{"compound": "InGaZnO4 in a low-density amorphous state at 5.53 g/cm³", "system": "O atom (bonded to 1 In, 1 Ga and 2 Zn; 2.95 Å from the defect) at interstitial H (charge -1; as a hydroxyl; nearest metals Zn at 2.5 Å, Ga at 2.6 Å, In at 2.7 Å, Zn at 2.8 Å and Ga at 3.0 Å)", "method": "r²SCAN", "remark": "such values missed their lab check; a learned potential made the glass; the structure isn't a minimum in HSE06; metals trap two of the electrons, and in HSE06 such forms are almost never as stable as charge +1; includes a lasting rearrangement of the glass", "NQCC C_Q for ¹⁷O [MHz]": 2.21, "η_Q": 0.49}